Mg2CdHgTe4 (Amm2), neutral Mg vacancy, 32-atom cell | HSE06 (remark: doubtful: a hybrid seldom loses a moment, so this one has probably kept a false state from its start) | calculated widest gap in the density of states around E$_{F}$ 1.398 eV | calculated E$_{gap}$ (HOMO-LUMO) 0.000 eV | total spin moment m$_{s}$ of the cell 0.000 Bohr magnetons | maximum atom-resolved spin moment 0.000 Bohr magnetons
CaO$_{8}$V$_{2}$Zr (I$\bar{4}$m2), (100) surface, film 10.5 angstroms in thickness | HSE06 | VBM depth below vacuum 8.42 eV
RhSi$_{2}$Ti$_{2}$ (C2/m) | vdW-DF2 | D(E) averaged from about 0.2 eV below to about 0.2 eV above E$_{F}$ 0.765 states/eV per atom
Ta2VO6 (P42/mnm) | BEEF-vdW (remark: not the ground state) | maximum atom-resolved spin moment 2.387 Bohr magnetons
BrClOOs (C2/c) | rev-vdW-DF2 | D(E) averaged from about 0.4 eV below to about 0.4 eV above E$_{F}$ 0.271 states/eV per atom | ΔE$_{mix}$ vs. Immm OsOCl$_{2}$ and Immm OsOBr$_{2}$ 1.237 meV per atom
Y5MoWS12 (C2) | PBEsol (remark: doubtful: a missing or small moment may come from starting with too little spin, or none) | D(E) averaged from about 0.4 eV below to about 0.4 eV above E$_{F}$ 0.263 states/eV per atom | ΔE$_{mix}$ vs. C2/m Y$_{5}$Mo$_{2}$S$_{12}$ and C2/m Y$_{5}$W$_{2}$S$_{12}$ -2.213 meV per atom
ZrSnTe4 (Imma), neutral Sn vacancy, 24-atom cell, from the pure elements | SevenNet-0 (machine-learned potential) | ΔE$_{f}$ 0.93 eV
A-type La$_{2}$O$_{3}$, (10$\bar{1}$1) surface, film 5.9 angstroms in thickness | HSE06 | EA 0.99 eV [measured: La2O3 (P-3m1): electron affinity = 1.9 eV]
AlGd$_{3}$O$_{6}$ (Cmc2$_{1}$), neutral point defect V$_{Al}$, 40-atom cell, chemical potentials of the pure elements | r2SCAN (remark: doubtful: it includes the strain energy of another functional's geometry) | ΔE$_{f}$ 12.03 eV
Y5Ge3O (P63/mcm), La substituting for Y (8-fold site), 1 in 20 | r2SCAN | lattice parameter a 8.464 angstrom | unit-cell parameter c 6.307 angstrom | average distance from the dopant site to its 8 nearest neighbors 3.120 angstrom | ΔV/V (per-atom volumes) 1.082 %
AlZn (P4/mmm), point defect Cd$_{Zn}$, 1 in every 16 substituted | PET-OMat-S (machine-learned potential) | substitution energy E$_{sub}$ 0.47 eV
ordered Ta$_{0.4}$Nb$_{0.6}$ (Fmmm) | HSE06 | D(E) averaged from about 0.4 eV below to about 0.4 eV above E$_{F}$ 1.164 states/eV per atom
Mo$_{5}$Ta (P$\bar{3}$m1) | MACE-MPA-0 (machine-learned potential) | volume per atom 16.1 A^3/atom
β-W, (110) surface, film 11.6 angstroms in thickness | HSE06 | D(E) averaged from about 0.2 eV below to about 0.2 eV above E$_{F}$ 0.651 states/eV per atom
CaPRh (I4$_{1}$md) | r2SCAN | lattice parameter a 4.148 angstrom | unit-cell parameter c 13.29 angstrom | density 5.055 g/cc | average nearest-neighbor distance 2.518 angstrom | shortest interatomic distance 2.277 angstrom
Al$_{3}$NbTa$_{2}$W$_{6}$ (Immm) | HISS (remark: doubtful: it relaxed to a cell whose proportions differ from the given one's by over 8%) | calculated bandgap energy 0.00 eV